Simulation summary

With HISS, we obtain for V_O near the a-Al2O3/a-SiO2 interface (0.9 Å into the amorphous SiO2 from interface 1, total charge 0, reaction: Si-Si + a free H atom → Si• + H-Si, or a bridge of H) (remark: one path at one site in one model; the reactants have a lower arrangement; not checked against measurements) an initial-state energy referenced to the neutral site and a free hydrogen atom of 0.00 eV.